Computed values

At the r2SCAN+rVV10, from the optical spectrum level, As2CdK5 (space group P-3m1, no. 164) shows a Drude plasma frequency of 1.56 eV.
At the PBEsol, from the optical spectrum level, Chevrel LiMo6S8 (wavelength: 555, thickness: 200) shows a Drude plasma frequency of 1.79 eV.
At the r2SCAN, from the optical spectrum level, Fe2Si2Th (space group I4/mmm, no. 139) shows a Drude plasma frequency of 2.57 eV.
At the PBEsol, from the optical spectrum level, SrTl4 (space group I4/m, no. 87) (wavelength: 800, thickness: 10) shows a Drude plasma frequency of 5.32 eV.
According to r2SCAN+rVV10, from the optical spectrum, NaCaTa2O6 (space group Cmmm) has a Drude plasma frequency of 3.88 eV.
At the r2SCAN, from the optical spectrum level, B4CaCo4Y (space group P4/mmm, no. 123) shows a Drude plasma frequency of 3.50 eV.
According to r2SCAN, from the optical spectrum, ordered Sr0.5Ca0.5Pd (space group Fm-3m, no. 225) has a Drude plasma frequency of 3.96 eV.
At the r2SCAN, from the optical spectrum level, Al3Pd4Zn (space group R-3m, no. 166) shows a Drude plasma frequency of 7.80 eV.
At the r2SCAN+rVV10, from the optical spectrum level, KBr2 (space group I4/mmm) shows a Drude plasma frequency of 3.96 eV.
At the r2SCAN, from the optical spectrum level, AlB2-type Al2Th shows a Drude plasma frequency of 2.27 eV.
According to r2SCAN, from the optical spectrum, Ni2ScZr3 (space group Fmm2, no. 42) has a Drude plasma frequency of 2.80 eV.
At the PBE, from the optical spectrum level, Cu2KS2 (space group C2/m, no. 12) (wavelength: 633, thickness: 10) shows a Drude plasma frequency of 2.11 eV.
According to r2SCAN, from the optical spectrum, Rb4Te (space group R-3m, no. 166) has a Drude plasma frequency of 2.12 eV.
At the r2SCAN, from the optical spectrum level, LiO3Sc2 (space group Immm, no. 71) shows a Drude plasma frequency of 4.32 eV.
According to r2SCAN, from the optical spectrum, Mo4Nb5Pd (space group P4/mmm, no. 123) (wavelength: 633, thickness: 10) has a Drude plasma frequency of 4.78 eV.
According to r2SCAN, from the optical spectrum, InSbTe2 (space group I41/amd) has a Drude plasma frequency of 4.18 eV.